DFT results

When wurtzite AlN with B on 8.33% of the cation sites and Y on 8.33% of the cation sites (stress-free, one quasi-random Al40B4Y4N48 cell) is calculated with HSE06 (remark: the same calculation in r2SCAN+rVV10 missed its lab check), the electronic dielectric constant in the basal plane is 4.46 and the ion-clamped dielectric constant parallel to c is 4.56.

We ran r2SCAN+rVV10 on wz-AlN with a cation-site In concentration of 33.3% ((0001) film, biaxial strain ε = +3%, one quasi-random cation arrangement in an Al32In16N48 cell) (remark: this method missed its lab check) and found that its electronic dielectric constant in the basal plane is 5.17 and its ion-clamped dielectric constant parallel to c is 5.31.

When wz-GaN:Mg,W with 37.5% Mg and 12.5% W as percentages of all cation sites (fully relaxed, single Ga24Mg18W6N48 SQS) is calculated with r2SCAN (remark: the same calculation in r2SCAN+rVV10 missed its lab check; the gap is narrow, which makes responses unsure), the electronic dielectric constant in the basal plane is 6.10 and the ion-clamped dielectric constant parallel to c is 6.50.

We ran r2SCAN+rVV10 on wz-AlN:Mg,Ti with 8.33% Mg and 8.33% Ti as percentages of all cation sites ((0001) film, biaxial strain ε = +2%, one quasi-random cation arrangement in an Al40Mg4Ti4N48 cell) (remark: this method missed its lab check) and found that its electronic dielectric constant in the basal plane is 4.64 and its ion-clamped dielectric constant parallel to c is 4.95.

We ran HSE06 on wurtzite GaN with Mg on 25% of the cation sites and Hf on 25% of the cation sites (stress-free, one quasi-random Ga24Mg12Hf12N48 cell) (remark: the same calculation in r2SCAN+rVV10 missed its lab check) and found that its electronic dielectric constant in the basal plane is 5.24 and its ion-clamped dielectric constant parallel to c is 5.44.

We ran r2SCAN+rVV10 on wz-ZnO:Li,B with 16.7% Li and 16.7% B as percentages of all cation sites (fully relaxed, single Zn32Li8B8O48 SQS) (remark: this method missed its lab check) and found that its electronic dielectric constant in the basal plane is 3.64 and its ion-clamped dielectric constant parallel to c is 3.74.

When wz-ZnO with a cation-site Ca concentration of 25% ((0001) film, biaxial strain ε = -3%, one quasi-random cation arrangement in a Zn36Ca12O48 cell) is calculated with LDA (remark: the same calculation in r2SCAN+rVV10 missed its lab check), the electronic dielectric constant in the basal plane is 4.29 and the ion-clamped dielectric constant parallel to c is 4.42.

We ran r2SCAN+rVV10 on wurtzite GaN with O on 6.25% of the anion sites and compensating vacancies on 2.08% of the cation sites (stress-free, Ga47N45O3 cell) (remark: this method missed its lab check) and found that its electronic dielectric constant in the basal plane is 5.25 and its ion-clamped dielectric constant parallel to c is 5.39.

We ran PBEsol on wz-GaN:Zn,Ge with 8.33% Zn and 8.33% Ge as percentages of all cation sites (fully relaxed, single Ga40Zn4Ge4N48 SQS) (remark: the same calculation in r2SCAN+rVV10 missed its lab check) and found that its electronic dielectric constant in the basal plane is 6.03 and its ion-clamped dielectric constant parallel to c is 6.26.

When wurtzite-type Al0.75Sc0.25N containing 2.08 at.% substitutional arsenic on an anion basis (fully relaxed, single Al36Sc12N47As SQS) is calculated with PBEsol (remark: the same calculation in r2SCAN+rVV10 missed its lab check), the electronic dielectric constant in the basal plane is 5.35 and the ion-clamped dielectric constant parallel to c is 5.71.

We ran LDA on wz-AlN:Zn,Hf with 8.33% Zn and 8.33% Hf as percentages of all cation sites ((0001) film, biaxial strain ε = -1%, one quasi-random cation arrangement in an Al40Zn4Hf4N48 cell) (remark: the same calculation in r2SCAN+rVV10 missed its lab check) and found that its electronic dielectric constant in the basal plane is 4.93 and its ion-clamped dielectric constant parallel to c is 5.27.

We ran LDA on wz-Al0.67Sc0.33N with a cation-site Lu concentration of 12.5% (fully relaxed, single Al26Sc16Lu6N48 SQS) (remark: the same calculation in r2SCAN+rVV10 missed its lab check) and found that its electronic dielectric constant in the basal plane is 5.73 and its ion-clamped dielectric constant parallel to c is 6.08.

We ran r2SCAN+rVV10 on wurtzite ZnO with Se on 8.33% of the anion sites (stress-free, Zn48O44Se4 cell) (remark: this method missed its lab check) and found that its electronic dielectric constant in the basal plane is 4.67 and its ion-clamped dielectric constant parallel to c is 4.88.

When wz-GaN:Ca,Zr with 16.7% Ca and 16.7% Zr as percentages of all cation sites (fully relaxed, single Ga32Ca8Zr8N48 SQS) is calculated with HSE06 (remark: the same calculation in r2SCAN+rVV10 missed its lab check), the electronic dielectric constant in the basal plane is 5.50 and the ion-clamped dielectric constant parallel to c is 5.59.

We ran LDA on wz-Al0.83Sc0.17N with a cation-site Y concentration of 8.33% (fully relaxed, single Al36Sc8Y4N48 SQS) (remark: the same calculation in r2SCAN+rVV10 missed its lab check) and found that its electronic dielectric constant in the basal plane is 5.22 and its ion-clamped dielectric constant parallel to c is 5.45.

When hexagonal wurtzite Al0.75Sc0.25N with a cation-site Hf fraction of 2.08% and an anion-site C fraction of 2.08% (fully relaxed, single Al35Sc12HfCN47 SQS) is calculated with r2SCAN (remark: the same calculation in r2SCAN+rVV10 missed its lab check), the electronic dielectric constant in the basal plane is 4.88 and the ion-clamped dielectric constant parallel to c is 5.16.